DFT results

With LC-ωPBE-D3(BJ)/SMD//B3LYP-D4, we obtain for Ge-Ge bond cleavage by HF in the germanium cluster model GeH2(GeH3)-GeH3 in water (3 additional explicit water molecules, 1 M etchant, direct pathway without adduct formation) (remark: this method missed its lab check; the change with temperature is unreliable; ωB97M-V's barriers for Ge and SiGe are far above those from measured etch rates) a log10 of the Eyring rate per bond in s⁻¹ (80 °C, 1 mol/L of etchant) of -13.6. Calculations on hydrogen ingress at the (111) face of copper (the most weakly bound atom of an adsorbed layer of 15.8 H atoms/nm² (8 per cell), with the others left on the surface, from its most stable site up to 2.15 Å deep to that 2.15 to 4.3 Å deep, no tunneling) with BEEF-vdW + harmonic transition-state theory on rescaled rev-vdW-DF2 geometries and vibrations (remark: not checked against measurements; metastable, as a structure with another adatom moved lies lower; the saddle leads to a state with another adatom moved) yield a log10 of the rate constant in s⁻¹ (200 °C) of 10.6, a log10 of the rate constant in s⁻¹ (300 °C) of 11.0 and a log10 of the rate constant in s⁻¹ (400 °C) of 11.3. With LDA, we obtain for anatase TiO2 with 2 Ga for Ti and 1 W for Ti in 8 formula units (lowest arrangement found, stress-free, space group Cm, the ideal anatase cell's axes a ≤ b) (remark: the same calculation in r2SCAN+rVV10 missed its lab check) a soft-mode frequency along a of 263 cm-1, a soft-mode frequency along b of 155 cm-1, a soft-mode frequency along c of 322 cm-1, a soft-mode share of the ionic permittivity along a of 0.44, a soft-mode share of the ionic permittivity along b of 0.16 and a soft-mode share of the ionic permittivity along c of 0.21. With RPBE on r²SCAN geometries, we obtain for amorphous Ta50N32O18 with one added Ti atom (geometry-optimized from the largest cavities, site average) (remark: the same calculation in r2SCAN missed its lab check; a learned potential made the glass; single hops understate the barrier to diffusion) a barrier of the easiest single hop of 1.15 eV and a solution energy at the easiest hop's saddle (against bulk Ti) of 0.37 eV. Calculations on the complex formed by N incorporated on the C sublattice and a F interstitial defect in 4H-silicon carbide in No. 186 (global-minimum configuration found for each charge state) with r2SCAN (remark: the pair may not be bound; not checked against measurements) yield a lowest principal value of the elastic dipole (positive if it expands the crystal) (charge +2, Fermi level at the valence band top) of 5.9 eV, a middle principal value of the elastic dipole (positive if it expands the crystal) (charge +2, Fermi level at the valence band top) of 6.6 eV and a highest principal value of the elastic dipole (positive if it expands the crystal) (charge +2, Fermi level at the valence band top) of 18.9 eV. With PBEsol + Boltzmann transport with a constant mean free path, we obtain for Lu1 Ni1 Sn1 in No. 62 (after r2SCAN structural relaxation, unit cell with b < a < c) (remark: the same calculation in r2SCAN missed its lab check) an apparent carrier density from the size of the mean Hall coefficient at 295 K of 2.96 ×10²² cm⁻³ and a Hall mobility at 295 K per nm of mean free path of 1.23 cm²/(V s). Calculations on the band of the antisymmetric deformation of CH3 bonded to C (2 modes per cell) at the reacting site after the step O-H* + ZnEt2 → O-ZnEt* + C2H6 on HfO2(-111) (monoclinic, hydroxylated, terminal OH 2.3/nm², bridging OH 2.3/nm²) (cell area 1.3 nm²) with PBEsol (remark: not checked against measurements; the product may have lower forms) yield an infrared intensity (per cell, field normal to the surface) of 2.0 km/mol. With HSE06 on r²SCAN geometries, we obtain for an In atom (neighbours O at 2.09, 2.11, 2.12, 2.15 and 2.17 Å; nearest metal In at 3.13 Å; 4.98 Å from the defect) at an O vacancy (charge +1; the missing O was bonded to 1 In and 2 Zn; nearest metals Zn at 1.8 Å, In at 2.0 Å, Zn at 2.3 Å, In at 3.1 Å and In at 3.6 Å) in amorphous In-Zn oxide (In:Zn = 5:1) (remark: a learned potential made the glass; it may ionize in a larger cell; this form is never the stable one in HSE06) a net s spin on the atom (in its PAW sphere) of 0.002 electrons, a net p spin on the atom (in its PAW sphere) of 0.002 electrons and a net d spin on the atom (in its PAW sphere) of 0.001 electrons. With scalar-relativistic MP2, we obtain for an isolated system of one neutral nitrogen atom and one neutral scandium atom (lowest electronic state found, relative to the separated-atom limit) (remark: not checked against measurements) an interaction energy (0.35 Å apart) of 943.0 eV, an interaction energy (0.4 Å apart) of 683.9 eV, an interaction energy (0.45 Å apart) of 511.6 eV, an interaction energy (0.6 Å apart) of 216.4 eV, an interaction energy (0.7 Å apart) of 119.5 eV and an interaction energy (0.8 Å apart) of 65.28 eV. Calculations on an O atom (bonded to 3 In and 1 Zn; 3.52 Å from the defect) at an O vacancy (charge +2; the missing O was bonded to 2 In and 2 Zn; nearest metals In at 2.0 Å, Zn at 2.4 Å, In at 2.5 Å, Zn at 3.2 Å and Zn at 3.3 Å) in amorphous In-Ga-Zn-O (In:Ga:Zn = 1:1:2) with HSE06 on r²SCAN geometries (remark: such values missed their lab check; a learned potential made the glass; includes a lasting rearrangement of the glass) yield a quadrupole coupling C_Q of ¹⁷O of -2.60 MHz. With LAK on r²SCAN geometries, we obtain for an In atom (bonded to 6 O; 3.29 Å from the defect) at an O vacancy holding one H (charge -1; as H on metal; the missing O was bonded to 3 In and 1 Ga; nearest metals In at 1.6 Å, In at 1.7 Å, In at 2.5 Å, In at 3.3 Å and In at 3.4 Å) in amorphous In-Ga-Zn oxide (In:Ga:Zn = 4:1:1) (remark: such values missed their lab check, which had only other elements; a learned potential made the glass; it may ionize in a larger cell; metals trap two of the electrons, and in HSE06 such forms are almost never as stable as charge +1) a quadrupole coupling C_Q of ¹¹⁵In of -231 MHz. With DD-PBE0 on HSE06 geometries, we obtain for a C interstitial defect in beta-gallium oxide (charge +3, spin 1/2, about Cs symmetry, nucleus: Ga with 4 O at 1.79 to 1.96 Å, 2.68 Å from the atom with the most spin) (remark: this charge is never the stable one; the isotropic part lacks core polarization) an isotropic ⁶⁹Ga hyperfine coupling a of 143 MHz and an axial ⁶⁹Ga hyperfine coupling b (A∥ = a + 2b) of 7.11 MHz. With optB88-vdW//rev-vdW-DF2, we obtain for the reaction Rh(acac)(cod)* → Rh(acac)* + cod* on Rh(211) precovered with 11.2 H per nm² (1.78 nm² cell, acac: acetylacetonate, cod: 1,5-cyclooctadiene) (remark: the same calculation in rev-vdW-DF2 missed its lab check on clean surfaces' barriers; a lower path may have been missed; only an estimate, as no saddle converged) an activation barrier from the adsorbed reactant of 0.79 eV and an energy of the transition state relative to the gas-phase reactant of -1.31 eV. Calculations on a Cr interstitial defect in HZO in No. 7 (alloy with ordered site occupancies, in the most stable geometry found along its diffusion pathway) with HSE06 (remark: a rival form or path lies close; the supercell may bias an open shell's anisotropy; not checked against measurements) yield a lowest principal value of the elastic dipole (positive if it expands the crystal) (charge 0) of 12.7 eV, a middle principal value of the elastic dipole (positive if it expands the crystal) (charge 0) of 14.9 eV and a highest principal value of the elastic dipole (positive if it expands the crystal) (charge 0) of 16.9 eV. Calculations on the gas-phase reaction AlMeCl2 + HF → AlFCl2 + CH4 with ωB97M(2)//PBE0-D3(BJ) yield a reaction enthalpy at 298 K of -160.8 kJ/mol. With r²SCAN with HSE06 band edges, we obtain for Se incorporated on the O sublattice in monoclinic zirconia in No. 14 (4e Wyckoff site with mixed coordination by zirconium (3) and oxygen (1), ⟨d⟩ = 2.21 Å over all neighbours) a zero phonon line (electron capture at charge +2) of 2.69 eV and a relaxation energy (electron capture at charge +2) of 2.10 eV. With DD-RSH-CAM, we obtain for Cr on B's site in zinc-blende BP in F-43m (remark: unreliable, as a larger cell changes the relaxation energy greatly; this method missed its lab check on levels) a mean phonon energy (electron capture at charge +1) of 36 meV. Calculations on a Zn atom (neighbours O at 1.89, 1.91, 1.93 and 2.08 Å; nearest metal Ga at 2.78 Å; 4.06 Å from the defect) at an O vacancy (charge +1; the missing O was bonded to 2 In and 1 Ga; nearest metals Ga at 1.8 Å, In at 2.0 Å, In at 2.5 Å, Ga at 3.5 Å and In at 3.5 Å) in amorphous InGaZnO4 (cooled at 270 K/ps) with r2SCAN (remark: a learned potential made the glass; this form is never the stable one in HSE06) yield a net s spin on the atom (in its PAW sphere) of 0.002 electrons, a net p spin on the atom (in its PAW sphere) of 0.003 electrons and a net d spin on the atom (in its PAW sphere) of 0.002 electrons. With transition-state theory on rev-vdW-DF2//r²SCAN+rVV10, we obtain for the ligand transfer F* + BCl3 → Cl* + BFCl2, which hands Cl to a top Si atom (originally bonded to 3 N and 1 F) on β-Si3N4(0001) with 6.0 F and 6.0 NH per nm² (1.50 nm² cell) (remark: r2SCAN+rVV10 missed its lab check on barriers) a log10 of the rate of crossing the barrier in s⁻¹ (from the gas at 1 Torr, per free site, 150 °C) of -14.2, a log10 of the rate of crossing the barrier in s⁻¹ (from the gas at 1 Torr, per free site, 250 °C) of -11.3, a log10 of the rate of crossing the barrier in s⁻¹ (from the gas at 1 Torr, per free site, 350 °C) of -9.3, a log10 of the rate constant of crossing the barrier in s⁻¹ (from the adsorbed state, 150 °C) of -6.5, a log10 of the rate constant of crossing the barrier in s⁻¹ (from the adsorbed state, 250 °C) of -3.1 and a log10 of the rate constant of crossing the barrier in s⁻¹ (from the adsorbed state, 350 °C) of -0.8. Calculations on the reaction Si-O + H2O → Si-OH + H-O of one molecule with one Si-O bond in a-La2Si2O7 (one scissile bond (1.61 Å, chosen for a low TS), attacked Si center bound to 4 O, leaving-group O to 1 Si and 2 La at 115° and 144° to the scissile bond) with r²SCAN on r²SCAN+rVV10 geometries (remark: barely checked against measurements; a learned potential made the glass; other bonds change too; probably about 0.2 eV too low, to judge by coupled cluster on molecules; the search is unsure in glasses with a metal; the highest of 2 saddles; includes the molecule's move from another atom, where it may react more easily; the attacked bond doesn't fully break) yield an activation barrier (from the molecule's lowest state beside the bond) of 0.50 eV. Calculations on gaseous NO2⁺ (singlet, cation of: nitrogen dioxide) with ωB97X-D3(BJ) yield a zero-point energy of 0.331 eV. Calculations on the etch step (*Si)2(*SiH)Si(OH) + HCl(g) → (*Si)2SiCl(OH) + *SiH2 (HCl breaking the Si-Si dimer bond) on OH/H-terminated Si(100)-(2×1), one OH and one H per dimer, with the OH groups all on one side of the row (1.18 nm² surface cell) with RPBE//r²SCAN+rVV10 (remark: not checked against measurements) yield an adsorption energy before reaction (negative if bound) of -0.15 eV, a reaction energy (from the separated reactants to the product) of -0.21 eV and a reaction energy (from the separated reactants to the product, at the best site found) of -0.28 eV. Calculations on the aqueous cleavage of the Si-C bond of Si(OH)3-C2H5 (a cluster model of a low-k film, as made or after a plasma) by HF (1 M etchant, 3 more waters treated explicitly, associative channel) with ωB97M-V/C-PCM//B3LYP-D4 (remark: this method missed its lab check) yield a Gibbs energy of the reactant complex relative to the separated reactants (25 °C) of 20.1 kJ/mol, a Gibbs energy of the first transition state relative to the separated reactants (Si-F forms and H transfer, 25 °C) of 77.3 kJ/mol, a Gibbs energy of the intermediate relative to the separated reactants (adduct, 25 °C) of 72.9 kJ/mol, a Gibbs energy of the second transition state relative to the separated reactants (Si-C breaks and H transfer, 25 °C) of 162.4 kJ/mol and a Gibbs energy of the product complex relative to the separated reactants (25 °C) of -97.7 kJ/mol. With r²SCAN-D4//ωB97X-D3(BJ), we obtain for the gas-phase reaction e + CH2FCHF2 → CHF2CHF + H⁺ + 2e (parent molecule: 1,1,2-trifluoroethane) a thermochemical threshold energy at 0 K of 17.65 eV. Calculations on W migration by the vacancy mechanism in NbN in P-6m2 (on Nb's site, paired with a vacancy of Nb) with r2SCAN (remark: not checked against measurements) yield a solute-vacancy binding energy (positive if they attract) of 0.11 eV. With scalar-relativistic r²SCAN, we obtain for an isolated system of one neutral chromium atom and one neutral palladium atom (Pd → Cr (at rest), vs. E_lab, classical scattering on the repulsive part of V(r), lowest state found) (remark: not checked against measurements) a nuclear stopping cross section (at 305 eV) of 514 eV Å², a nuclear stopping cross section (at 914 eV) of 979 eV Å², a nuclear stopping cross section (at 3047 eV) of 1840 eV Å² and a nuclear stopping cross section (at 9140 eV) of 2920 eV Å². Calculations on an O atom (of a hydroxyl; neighbours Zn at 2.11 Å (which has 4 O), In at 2.28 Å (5 O), In at 2.46 Å (5 O); H at 0.985 Å; 0.99 Å from the defect) at an O vacancy holding two H (charge +2; as one H on metal and a hydroxyl; the missing O was bonded to 1 In, 1 Ga and 2 Zn; nearest metals Zn at 1.8 Å, Zn at 2.0 Å, Ga at 2.2 Å, In at 2.9 Å and Zn at 3.3 Å) in amorphous In-Ga-Zn-O (In:Ga:Zn = 2:1:2) with r²SCAN ΔSCF (remark: a learned potential made the glass; without the cell's charged background, about 0.2 eV higher per unit of positive charge) yield a core-level O 1s binding-energy shift (relative to its element's mean in the defect-free film) of 1.19 eV. Calculations on the reaction Si-O + H2O → Si-OH + H-O of one molecule with one Si-O bond in BPSG with an atomic ratio B:P:Si = 3:2:14 (modeled as Si28B6P4O75) (for one representative 1.64 Å Si–O bond, attacked Si coordinated by 4 O, leaving O by 2 Si, Si–O–Si angle 128°) with r²SCAN on r²SCAN+rVV10 geometries (remark: not checked against measurements; the glass is a bond-switching model) yield an energy of the molecule beside the bond before it reacts (relative to the free gas and the empty glass) of -0.34 eV. With rev-vdW-DF2 with HSE06 band edges, we obtain for F on Se's site in As2Se3 in C2/m (on the 4i site with 3 As neighbours at a mean 2.64 Å, with the pure elements as reservoirs) (remark: not checked against measurements) a formation energy with Fermi level in mid gap of -2.02 eV and a most stable charge with Fermi level in mid gap of 1 e. Calculations on a F interstitial defect in A-type lanthanum oxide (in the energetically most favorable arrangement on its migration route) with PBEsol (remark: not checked against measurements) yield a lowest principal value of the elastic dipole (positive if it expands the crystal) (charge -1, Fermi level at the valence band top) of 1.8 eV, a middle principal value of the elastic dipole (positive if it expands the crystal) (charge -1, Fermi level at the valence band top) of 5.9 eV and a highest principal value of the elastic dipole (positive if it expands the crystal) (charge -1, Fermi level at the valence band top) of 5.9 eV. With optB88-vdW//rev-vdW-DF2, we obtain for CCHCHC(C)CC* dissociation into CCHCHC(C)C* and C* on Ir(211) (remark: not checked against measurements) a reaction energy (each species adsorbed separately) of -0.15 eV. With r²SCAN+rVV10//rev-vdW-DF2, we obtain for the formation of MoO2Br* and Br* from MoO2Br2* on the Mo/N-terminated β-Mo2N(001) slab (remark: the same calculation in rev-vdW-DF2 missed its lab check; it probably has a faster way to split) an activation barrier from the adsorbed reactant of 0.18 eV and an energy of the transition state relative to the gas-phase reactant of -5.95 eV.